Simulation summary

Formula  Space group  Case  Method  Remark  Result
full-Heusler Fe₂GaNb  Fm3̄m  (110) facet  DFT-r2SCAN  on (110), next to Fe and Nb  dissociation barrier of adsorbed CH₄ (r2SCAN) 0.76 eV; r2SCAN CH₄(g) dissociative chemisorption barrier 0.64 eV; adsorption energy ΔE_ads of CH₄ dissociated into neighboring fragments, calculated with r2SCAN -0.40 eV; transition-state (TS) energy for CH₄ splitting at the r2SCAN level 0.64 eV
tetragonal CuSb₂Y  P4/nmm  (112) facet  DFT-r2SCAN  on (112), C next to Y, H to Cu and Y  dissociation barrier of adsorbed CH₄ (r2SCAN) 1.85 eV; r2SCAN CH₄(g) dissociative chemisorption barrier 1.613 eV; transition-state (TS) energy for CH₄ splitting at the r2SCAN level 1.61 eV
orthorhombic Bi₂LiPd₅  Pmma  (100) facet  DFT-r2SCAN  on the LiPd2Bi side of (100), next to Pd  dissociation barrier of adsorbed CH₄ (r2SCAN) 1.00 eV; r2SCAN CH₄(g) dissociative chemisorption barrier 0.906 eV; adsorption energy ΔE_ads of CH₄ dissociated into neighboring fragments, calculated with r2SCAN 0.56 eV; transition-state (TS) energy for CH₄ splitting at the r2SCAN level 0.91 eV
orthorhombic Dy₂InRh₂  Immm  (112) facet  DFT-r2SCAN  on (112), C next to Dy, H to Dy and Rh  dissociation barrier of adsorbed CH₄ (r2SCAN) 1.03 eV; r2SCAN CH₄(g) dissociative chemisorption barrier 0.783 eV; adsorption energy ΔE_ads of CH₄ dissociated into neighboring fragments, calculated with r2SCAN -0.17 eV; transition-state (TS) energy for CH₄ splitting at the r2SCAN level 0.78 eV
orthorhombic Hg₄SeTe₃  Pmn2₁  (230) facet  DFT-r2SCAN  on (230), C next to Hg, H to Se  dissociation barrier of adsorbed CH₄ (r2SCAN) 2.36 eV; r2SCAN CH₄(g) dissociative chemisorption barrier 2.276 eV; adsorption energy ΔE_ads of CH₄ dissociated into neighboring fragments, calculated with r2SCAN 1.44 eV; transition-state (TS) energy for CH₄ splitting at the r2SCAN level 2.28 eV
C14 HfAl2  P63/mmc  (0001) surface  DFT-r2SCAN  on the Hf side of (0001), next to Hf  dissociation barrier of adsorbed CH₄ (r2SCAN) 0.85 eV; r2SCAN CH₄(g) dissociative chemisorption barrier 0.534 eV; adsorption energy ΔE_ads of CH₄ dissociated into neighboring fragments, calculated with r2SCAN -0.45 eV; transition-state (TS) energy for CH₄ splitting at the r2SCAN level 0.53 eV
tetragonal La₄OZn₂  I4/mmm  (001) facet  DFT-r2SCAN  on (001), C next to La, H to La and Zn  dissociation barrier of adsorbed CH₄ (r2SCAN) 1.16 eV; r2SCAN CH₄(g) dissociative chemisorption barrier 0.996 eV; adsorption energy ΔE_ads of CH₄ dissociated into neighboring fragments, calculated with r2SCAN 0.08 eV; transition-state (TS) energy for CH₄ splitting at the r2SCAN level 1.00 eV
monoclinic Ni₂RuSc₈  C2/m  (201) facet  DFT-r2SCAN  on (201), C next to Sc, H to Ni and Sc  dissociation barrier of adsorbed CH₄ (r2SCAN) 0.65 eV; r2SCAN CH₄(g) dissociative chemisorption barrier 0.473 eV; adsorption energy ΔE_ads of CH₄ dissociated into neighboring fragments, calculated with r2SCAN -1.01 eV; transition-state (TS) energy for CH₄ splitting at the r2SCAN level 0.47 eV
Ti6Pb2O  P-3m1  (0001) surface  DFT-r2SCAN  on (0001), next to Ti  dissociation barrier of adsorbed CH₄ (r2SCAN) 0.50 eV; r2SCAN CH₄(g) dissociative chemisorption barrier 0.437 eV; adsorption energy ΔE_ads of CH₄ dissociated into neighboring fragments, calculated with r2SCAN -1.95 eV; transition-state (TS) energy for CH₄ splitting at the r2SCAN level 0.44 eV
monoclinic GaGe₂Na₅  P2₁/m  (001) facet  DFT-r2SCAN  on (001), C next to Na, H to Ge and Na  dissociation barrier of adsorbed CH₄ (r2SCAN) 1.67 eV; r2SCAN CH₄(g) dissociative chemisorption barrier 1.577 eV; transition-state (TS) energy for CH₄ splitting at the r2SCAN level 1.58 eV
orthorhombic Ir₃Mg₂Ti  Cmmm  (010) facet  DFT-r2SCAN  on the MgTiIr2 side of (010), next to Ir  dissociation barrier of adsorbed CH₄ (r2SCAN) 0.55 eV; r2SCAN CH₄(g) dissociative chemisorption barrier 0.465 eV; transition-state (TS) energy for CH₄ splitting at the r2SCAN level 0.47 eV
La4Ti9Si4O30  C2/m  (10-1) surface  DFT-r2SCAN  on (10−1), nearest to Si  dissociation barrier of adsorbed CH₄ (r2SCAN) 1.05 eV; r2SCAN CH₄(g) dissociative chemisorption barrier 0.809 eV; transition-state (TS) energy for CH₄ splitting at the r2SCAN level 0.81 eV